Simulation summary

crystal & space group & theory & B$_{0}$ [GPa] \\
\hline
CuIn$_{3}$Se$_{5}$ & P1 & r²SCAN+rVV10 & 38 \\
Li$_{2}$Ti$_{4}$N$_{5}$ & P-3m1 & r2SCAN & 190 \\